Computed values

Within DFT (r2SCAN), Ru2CuAl3 in No. 65 (under an applied pressure of 2.5 GPa) is found to have a density of states within about 0.2 eV of the Fermi energy of 0.294 states/eV per atom.

Within hybrid DFT (HSE06), Ta2CrMn in No. 123 is found to have a density of states within about 0.2 eV of the Fermi energy of 0.659 states/eV per atom and a mean carrier speed at the Fermi energy of 4.392 10⁵ m/s.

Within hybrid DFT (HSE06), LaHfPd2 in No. 123 is found to have a density of states within about 0.2 eV of the Fermi energy of 0.619 states/eV per atom.

TaCu3 in No. 225 was studied in TM, where its density of states within about 0.2 eV of the Fermi energy equals 0.357 states/eV per atom and its mean carrier speed at the Fermi energy equals 4.485 10⁵ m/s.